Computed values

According to HSE06-D3(BJ)//r²SCAN+rVV10, the reaction O-Zr(C5H5)(NMe2)2* + H → O-Zr(C5H5)(NMe2)* + HNMe2 (ligand's removal by a hydrogen atom; following O-H* + ZrCp(NMe2)3 → O-Zr(C5H5)(NMe2)2* + HNMe2; the grafted Zr is bonded to one O of the surface) on α-cristobalite SiO2(101) with 4.9 single Si-OH groups per nm² (1.63 nm² surface cell) (remark: not checked against measurements; the surface has already gained unpaired spins) has a forward reaction barrier from the adsorbed state of 0.09 eV.
According to HSE06-D3(BJ)//r²SCAN+rVV10, the etch step F2(g) → F (on a further Si and a further Si) + F (on a further Si), with the surface's Si-Si parted (the first reaction of F2 near the Si-O back bond of (*O)2(*SiF)SiF; O inserted in two of its back bonds) on (100) silicon with a 2×1 dimer reconstruction and every dimer atom singly F-terminated (1.18 nm² surface cell) (remark: r2SCAN+rVV10 missed its lab check on barriers; another bond may react more easily; the saddle may be that of another motion) has a ΔE‡ relative to the adsorbed reactants of 0.04 eV, a barrier height relative to the separated reactants of -0.01 eV, an Ea (reverse) of 5.66 eV and an overall Ea (max. rise from any state to a later state) of 0.04 eV.